Calculated properties

- LaFBr2 [#194]: HSE06+BSE (remark: doubtful) binding energy of the lowest zero-momentum exciton 0.993 eV, photon energy of the first optically allowed exciton resonance 4.162 eV, refractive index n at 589 nm with electron-hole interaction 1.987